DFT results

[rev-vdW-DF2 on r²SCAN+rVV10 geometries] glassy TeO2, reaction Te-O + NH3 → Te-NH2 + H-O of one molecule with one Te-O bond, one typical bond, r = 1.99 Å, θ(Te–O–Te) = 126°, nearest neighbors of attacked Te: 4 O, of leaving O: 2 Te (remark: not checked against measurements; a learned potential made the glass): energy of the pre-reaction complex relative to the gas-phase molecule and the bare glass = -0.26 eV
[r²SCAN on r²SCAN+rVV10 geometries] glassy SiO_x at x = 1.5 (Si44O66 structural model), reaction Si-O + H2 → Si-H + H-O of one molecule with one Si-O bond, one typical bond, r = 1.6 Å, θ(Si–O–Si) = 156°, nearest neighbors of attacked Si: 4 O, of leaving O: 2 Si (remark: not checked against measurements; the glass is a bond-switching model): energy of the pre-reaction complex relative to the gas-phase molecule and the bare glass = 0.30 eV
[r²SCAN+rVV10] Si-rich hydrogenated amorphous silicon nitride (a-SiN:H, 13 at.% H, Si52N56H16 supercell), reaction Si-H + HCl → Si-Cl + H2 of one molecule with one Si-H bond, cleavage of one 1.48 Å bond chosen for a low-lying transition state, between an attacked Si bonded to 1 H and 3 N and a leaving H bonded to 1 Si (remark: not checked against measurements; the glass is a bond-switching model): energy of the pre-reaction complex relative to the gas-phase molecule and the bare glass = -0.38 eV
[r²SCAN on r²SCAN+rVV10 geometries] glassy Na2Si2O5, reaction Na-O + H2 → Na-H + H-O of one molecule with one Na-O bond, at one typical 2.23 Å bond of the attacked NaO5 unit, leaving-group O attached to 1 Si and 3 Na, its other bonds at 97°, 97° and 134° to this one (remark: not checked against measurements; a learned potential made the glass; the search is unsure in glasses with a metal): energy of the pre-reaction complex relative to the gas-phase molecule and the bare glass = -0.07 eV
[r²SCAN+rVV10] glassy Nb2O5, reaction Nb-O + NH3 → Nb-NH2 + H-O of one molecule with one Nb-O bond, one typical bond, r = 2.05 Å, θ(Nb–O–Nb) = 110°, nearest neighbors of attacked Nb: 7 O, of leaving O: 2 Nb (remark: not checked against measurements; a learned potential made the glass; other bonds change too; the search is unsure in glasses with a metal): energy of the pre-reaction complex relative to the gas-phase molecule and the bare glass = -0.72 eV
[r²SCAN on r²SCAN+rVV10 geometries] low-k organosilicate glass (SiCOH) with a 1:3 CH3:Si ratio (Si30C10O55H30 supercell), reaction Si-O + CH3OH → Si-OCH3 + H-O of one molecule with one Si-O bond, one typical bond, r = 1.62 Å, θ(Si–O–Si) = 136°, nearest neighbors of attacked Si: 4 O, of leaving O: 2 Si (remark: not checked against measurements; the glass is a bond-switching model): energy of the pre-reaction complex relative to the gas-phase molecule and the bare glass = 0.29 eV
[rev-vdW-DF2 on r²SCAN+rVV10 geometries] hydrogenated amorphous silicon carbon nitride (SiCN:H) with 21 at.% H (model composition Si46N32C26H28), reaction Si-N + H2 → Si-H + H-N of one molecule with one Si-N bond, a single 1.81 Å bond taken as typical, Si under attack has 3 Si–N and 1 Si–C bonds, leaving N bridges 3 Si with angles of 113° and 121° to the attacked bond (remark: not checked against measurements; the glass is a bond-switching model; other bonds change too; this glass's gap and easiest reactions may be those of defects): energy of the pre-reaction complex relative to the gas-phase molecule and the bare glass = 0.62 eV
[rev-vdW-DF2 on r²SCAN+rVV10 geometries] BPSG with an atomic ratio B:P:Si = 3:2:14 (modeled as Si28B6P4O75), reaction Si-O + HCl → Si-Cl + H-O of one molecule with one Si-O bond, one typical bond, r = 1.61 Å, θ(Si–O–Si) = 147°, nearest neighbors of attacked Si: 4 O, of leaving O: 2 Si (remark: not checked against measurements; the glass is a bond-switching model): energy of the pre-reaction complex relative to the gas-phase molecule and the bare glass = -0.30 eV
[r²SCAN on r²SCAN+rVV10 geometries] amorphous SnO2, reaction Sn-O + H2 → Sn-H + H-O of one molecule with one Sn-O bond, at one 2.05 Å bond picked for a low transition state, with the attacked Sn bonded to 5 O, and the leaving O to 3 Sn at angles of 102° and 131° to the bond (remark: not checked against measurements; a learned potential made the glass; other bonds change too; the search is unsure in glasses with a metal): energy of the pre-reaction complex relative to the gas-phase molecule and the bare glass = 0.46 eV
[rev-vdW-DF2 on r²SCAN+rVV10 geometries] glassy GeS2, reaction Ge-S + NH3 → Ge-NH2 + H-S of one molecule with one Ge-S bond, one bond chosen for product stability, 2.42 Å long, coordination 2 S at the attacked Ge and 2 Ge at the leaving S, angle at that S 89° (remark: not checked against measurements; a learned potential made the glass; includes a lasting rearrangement of the glass): energy of the pre-reaction complex relative to the gas-phase molecule and the bare glass = -0.48 eV
[PBE0-D3(BJ) on r²SCAN+rVV10 geometries] amorphous Si:H at 10 at.% H concentration (cell composition H12Si108), reaction Si-H + NH3 → Si-NH2 + H2 of one molecule with one Si-H bond, attack on Si at one representative 1.5 Å bond, its nearest-neighbour distances being 1.50 Å to H and 2.30, 2.32 and 2.32 Å to Si, with the outgoing H attached to 1 Si (remark: not checked against measurements; a learned potential made the glass; other bonds change too; some cells of the glass have a lower form): energy of the pre-reaction complex relative to the gas-phase molecule and the bare glass = -0.57 eV
[rev-vdW-DF2 on r²SCAN+rVV10 geometries] non-crystalline silicon oxycarbide containing 9 atom % C but no H (simulation cell Si42C10O64), reaction Si-C + CH3OH → Si-OCH3 + H-C of one molecule with one Si-C bond, for a single site chosen for its low-energy transition state, bond length 2.05 Å, the Si under attack bound to 2 O and 2 C and the departing C to 4 Si, Si–C–Si angles to the bond 100°, 101° and 113° (remark: not checked against measurements; the glass is a bond-switching model): energy of the pre-reaction complex relative to the gas-phase molecule and the bare glass = -0.51 eV
[r²SCAN on r²SCAN+rVV10 geometries] glassy In2O3, reaction In-O + H2 → In-H + H-O of one molecule with one In-O bond, one typical reaction site, bond length 2.24 Å, first shell of the attacked In: 6 O, of the leaving O: 4 In at 97°, 99° and 111° to the bond (remark: not checked against measurements; a learned potential made the glass; the search is unsure in glasses with a metal): energy of the pre-reaction complex relative to the gas-phase molecule and the bare glass = 1.52 eV
[PBE0-D3(BJ) on r²SCAN+rVV10 geometries] amorphous Hf2Si2O5N2, reaction Si-O + HCl → Si-Cl + H-O of one molecule with one Si-O bond, at one 1.61 Å bond picked for a low transition state, with the attacked Si bonded to 3 O and 1 N, and the leaving O to 2 Si at an angle of 176° to the bond (remark: not checked against measurements; a learned potential made the glass; the search is unsure in glasses with a metal): energy of the pre-reaction complex relative to the gas-phase molecule and the bare glass = 0.14 eV
[r²SCAN+rVV10] glassy Ga2O3, reaction Ga-O + H2 → Ga-H + H-O of one molecule with one Ga-O bond, attack at the Ga of one GaO5 unit, 1.92 Å bond taken as typical, leaving O shared by 3 Ga at 113° and 115° to this bond (remark: not checked against measurements; a learned potential made the glass; the search is unsure in glasses with a metal): energy of the pre-reaction complex relative to the gas-phase molecule and the bare glass = 0.62 eV
[r²SCAN+rVV10] glassy ZrO2, reaction Zr-O + HBr → Zr-Br + H-O of one molecule with one Zr-O bond, attack at the Zr of one ZrO7 unit, 2.18 Å bond taken as typical, leaving O shared by 3 Zr at 102° and 103° to this bond (remark: not checked against measurements; a learned potential made the glass; other bonds change too; the search is unsure in glasses with a metal): energy of the pre-reaction complex relative to the gas-phase molecule and the bare glass = 4.07 eV
[rev-vdW-DF2 on r²SCAN+rVV10 geometries] amorphous CaMgSi2O6, reaction Mg-O + NH3 → Mg-NH2 + H-O of one molecule with one Mg-O bond, at one 1.99 Å bond picked as typical, with the attacked Mg bonded to 5 O, and the leaving O to 1 Si, 1 Mg and 1 Ca at angles of 101° and 114° to the bond (remark: not checked against measurements; a learned potential made the glass; other bonds change too; the search is unsure in glasses with a metal): energy of the pre-reaction complex relative to the gas-phase molecule and the bare glass = 0.00 eV
[rev-vdW-DF2 on r²SCAN+rVV10 geometries] amorphous SiBCN with 8% H (modelled as Si28B24N54C8H10), reaction B-C + CH3OH → B-OCH3 + H-C of one molecule with one B-C bond, at one 1.6 Å bond picked as typical, with the attacked B bonded to 2 N and 1 C, and the leaving C to 4 B at angles of 108°, 118° and 119° to the bond (remark: not checked against measurements; the glass is a bond-switching model; this glass's gap and easiest reactions may be those of defects): energy of the pre-reaction complex relative to the gas-phase molecule and the bare glass = -0.86 eV
[r²SCAN on r²SCAN+rVV10 geometries] glassy GeSe2, reaction Ge-Se + H2S → Ge-SH + H-Se of one molecule with one Ge-Se bond, at one 2.39 Å bond picked as typical, with the attacked Ge bonded to 4 Se, and the leaving Se to 1 Se and 1 Ge at an angle of 102° to the bond (remark: not checked against measurements; a learned potential made the glass; includes a lasting rearrangement of the glass): energy of the pre-reaction complex relative to the gas-phase molecule and the bare glass = 1.07 eV
[rev-vdW-DF2 on r²SCAN+rVV10 geometries] glassy LaAlO3, reaction La-O + H2 → La-H + H-O of one molecule with one La-O bond, one site picked for a low TS, d(La–O) = 2.4 Å, CN(attacked La) = 7 O, CN(leaving O) = 1 Al + 2 La, angles to the bond at O = 102°, 125° (remark: not checked against measurements; a learned potential made the glass; the search is unsure in glasses with a metal): energy of the pre-reaction complex relative to the gas-phase molecule and the bare glass = 0.37 eV
[PBE0-D3(BJ) on r²SCAN+rVV10 geometries] glassy Si4O5N2, reaction Si-O + HBr → Si-Br + H-O of one molecule with one Si-O bond, for one representative 1.61 Å Si–O bond, attacked Si coordinated by 3 O and 1 N, leaving O by 2 Si, Si–O–Si angle 149° (remark: not checked against measurements; a learned potential made the glass): energy of the pre-reaction complex relative to the gas-phase molecule and the bare glass = 1.39 eV
[rev-vdW-DF2 on r²SCAN+rVV10 geometries] low-density SiO2 glass, reaction Si-O + HCl → Si-Cl + H-O of one molecule with one Si-O bond, one bond chosen for product stability, 1.64 Å long, coordination 4 O at the attacked Si and 2 Si at the leaving O, angle at that O 134° (remark: not checked against measurements; the glass is a bond-switching model): energy of the pre-reaction complex relative to the gas-phase molecule and the bare glass = -0.27 eV
[rev-vdW-DF2 on r²SCAN+rVV10 geometries] glassy SrTiO3, reaction Sr-O + NH3 → Sr-NH2 + H-O of one molecule with one Sr-O bond, at one 2.79 Å bond picked as typical, with the attacked Sr bonded to 8 O, and the leaving O to 3 Ti and 2 Sr at angles of 75°, 83°, 88° and 161° to the bond (remark: not checked against measurements; a learned potential made the glass; other bonds change too; the search is unsure in glasses with a metal): energy of the pre-reaction complex relative to the gas-phase molecule and the bare glass = 1.19 eV
[r²SCAN on r²SCAN+rVV10 geometries] amorphous SiOₓ with x = 1.75 (modelled as Si40O70), reaction Si-Si + HCl → Si-Cl + H-Si of one molecule with one Si-Si bond, at one 2.38 Å bond picked as typical, with the attacked Si bonded to 3 O and 1 Si, and the leaving Si to 3 O and 1 Si at angles of 107°, 108° and 118° to the bond (remark: not checked against measurements; the glass is a bond-switching model): energy of the pre-reaction complex relative to the gas-phase molecule and the bare glass = 0.19 eV